First-principles data

Crystal  Space group  Method  Remark  Lowest zone-center optical phonon frequency (negative if imaginary) [cm-1]
TaRuSi  Pnma  PET-MAD-S 1.6 (machine-learned potential)  -  82.68
Fe$_{2}$Co$_{2}$PtNi  P$\bar{3}$m1  PBEsol  -  73.54
MnFe$_{2}$Pt  I4/mmm  PBEsol  not the ground state  145.3
ordered CaAuP$_{0.5}$Sb$_{0.5}$  P3m1  PBEsol  -  54.70
Au$_{3}$CuIn  P2$_{1}$/c  PET-MAD-S 1.6 (machine-learned potential)  -  26.18
Ru$_{2}$PtGa$_{3}$  P4/mmm  PBEsol  -  56.25
WCo5Pt6  Cmmm  EAM (force field)  -  77.80
FeCoPtNi  R3m  MACE-MPA-0 (machine-learned potential)  -  66.51
ordered In$_{0.6}$Ga$_{0.4}$As$_{0.8}$Sb$_{0.2}$  Cm  PBEsol  -  46.42
Ag$_{2}$SiSe$_{3}$  Cmc2$_{1}$  PBEsol  -  23.51
SrLaIr$_{2}$Ge$_{4}$  Amm2  PBEsol  -  48.63
NbPdTe$_{2}$  P2$_{1}$/c  rVV10  -  47.06